{"formula": "HfTiGe2Si2(110) surface", "sg": "F222", "case": "8.7 Å film", "xc": "r²SCAN", "remark": "doubtful: it includes the strain energy of another functional's geometry", "specific surface energy [J/m^2]": 1.90}
{"formula": "CdZn2S2Se(100) surface", "sg": "Imm2", "case": "5.9 Å film", "xc": "GGA-PBEsol", "electron affinity [eV]": 3.87}
{"formula": "L21 TiAlRu2", "case": "neutral vacancy on the Ti sublattice, 32-atom cell, from the pure elements", "xc": "PET-MAD-S 1.6 (machine-learned potential)", "formation enthalpy [eV]": 5.69}
{"formula": "ZrNbCN", "sg": "P4/mmm", "case": "neutral antisite N on the C sublattice, 32-atom cell, from the pure elements", "xc": "GGA-PBE", "formation enthalpy [eV]": -1.52}
{"formula": "tetragonal BaO2", "xc": "HSE06@PBE", "calculated electronic band gap [eV]": 3.98}
{"formula": "dolomite-type BaB2TiO6", "xc": "GGA-PBE", "E_f [eV per atom]": -2.82}
{"formula": "Zn2SnGeO6", "sg": "C2/m", "xc": "GGA-PBEsol", "mean Sn–neighbor distance (6 nearest neighbors) [Å]": 2.076, "mean Ge–neighbor distance (6 nearest neighbors) [Å]": 1.936}
{"formula": "ferroelectric orthorhombic HfO2(010) surface", "case": "15.1 Å film", "xc": "GGA-PBE", "calculated electronic band gap [eV]": 3.62, "expt.": "bulk HfO2 (monoclinic, P21/c): band gap 5.7 eV"}